{"formula": "Ag₂SeO₄", "sg": "#70", "xc": "HSE06", "calculated band gap [eV]": 2.39}
{"formula": "Cu2Ge2Se3", "sg": "I213", "xc": "HSE06", "calculated band gap [eV]": 1.08}
{"formula": "La5Si3", "sg": "P63/mcm", "xc": "r²SCAN", "calculated band gap [eV]": 0.00, "experimental value": "La5Si3 (I4/mcm): band gap = 0 eV (a metal, no gap)"}
{"formula": "ZnNa₂SiSe₃S", "sg": "#7", "xc": "HSE06", "calculated band gap [eV]": 3.36}
{"formula": "silver tantalum oxide AgTaO₃", "sg": "#167", "case": "start: HSE06", "xc": "GW (G0W0@HSE06)", "calculated band gap [eV]": 4.01}
{"formula": "half-Heusler HfPdSn", "sg": "F-43m", "xc": "HSE06", "calculated band gap [eV]": 0.58}
{"formula": "chalcopyrite CaGeN₂", "xc": "r²SCAN", "calculated band gap [eV]": 3.27}
{"formula": "Mg5Al2Te4Se4", "sg": "I-4m2", "xc": "HSE06", "calculated band gap [eV]": 2.83}
{"formula": "dysprosium protactinium oxide DyPaO₄", "sg": "#131", "xc": "HSE06", "remark": "4f levels left out", "calculated band gap [eV]": 4.27}
{"formula": "Cs2NaBiO3", "sg": "P213", "xc": "HSE06", "calculated band gap [eV]": 3.83}
{"formula": "AlB₁₂C₆N₁₀", "sg": "#25", "xc": "r²SCAN", "calculated band gap [eV]": 0.00}
{"formula": "LiAsTeO₆", "sg": "#102", "xc": "DD-r²SCANH with spin-orbit coupling", "calculated band gap [eV]": 3.65}
{"formula": "strontium yttrium chromium fluoride Sr₃Y₈CrF₃₂", "sg": "#8", "xc": "r²SCAN0", "calculated band gap [eV]": 6.67}
{"formula": "rubidium bismuth telluride Rb₆Bi₇Te₁₄", "sg": "#164", "xc": "r²SCAN+rVV10", "calculated band gap [eV]": 0.00}
{"formula": "intermetallic Ni₅Zn₃Ga₂", "sg": "#12", "xc": "r²SCAN", "calculated band gap [eV]": 0.00}
{"formula": "ordered CaSe₀.₅S₀.₅", "sg": "#59", "xc": "evGW0", "calculated band gap [eV]": 4.71}
{"formula": "Al₆MgGeN₈", "sg": "#4", "xc": "HSEsol", "calculated band gap [eV]": 4.93}
{"formula": "ZrHfMgCN₂", "sg": "#156", "xc": "r²SCAN", "calculated band gap [eV]": 0.00}
{"formula": "calcium titanium tin oxide CaTi₄Sn₃O₁₂", "sg": "#59", "xc": "HSE06", "calculated band gap [eV]": 2.45}
{"formula": "GaZnSbTe", "sg": "#31", "xc": "r²SCAN+rVV10", "calculated band gap [eV]": 1.10}
{"formula": "scandium oxide Sc₂O₃", "sg": "#167", "xc": "PBE0", "calculated band gap [eV]": 6.80, "experimental value": "Sc2O3 (cubic, Ia-3): band gap = 6.0 eV"}
{"formula": "CaFe2O4-type Al₂MgO₄", "xc": "HSE06", "calculated band gap [eV]": 7.19}
{"formula": "Zn₂As₂O₇", "sg": "#43", "xc": "HSE06", "calculated band gap [eV]": 4.40}
{"formula": "NbTi₄C₄N", "sg": "#87", "xc": "r²SCAN", "calculated band gap [eV]": 0.00}